Simulation summary

With r2SCAN ΔSCF, we obtain for a complex of a magnesium atom occupying a copper lattice site and an oxygen vacancy in cuprite (dicopper oxide) (charge -1, atom: Cu with 1 O at 1.94 Å and 3 Cu at 2.41 to 2.48 Å, bonded to the defect's own Cu) (remark: such values missed their lab check, which had only other elements) a ΔBE(Cu 2p) vs. defect-free bulk of -0.60 eV, an initial-state contribution to the Cu 2p core-level shift relative to the perfect crystal of -0.51 eV and a final-state term of the Cu 2p CLS (referenced to the defect-free bulk) of -0.09 eV.